DFT results

Task: estimate the r2SCAN+rVV10 result for orthorhombic In4Sb2Te3 (Imm2, #44).
Answer: mean specific surface energy of the Wulff polyhedron 0.48 J m-2 and elongation of the Wulff shape 1.1

Task: estimate the r²SCAN result for Bi3AsO6 (P-1).
Answer: mean specific surface energy of the Wulff polyhedron 0.23 J m-2, surface area fraction of the dominant form on the equilibrium crystal shape 30 %, Wulff shape flatness 1.48 and particle sphericity from the Wulff construction 0.74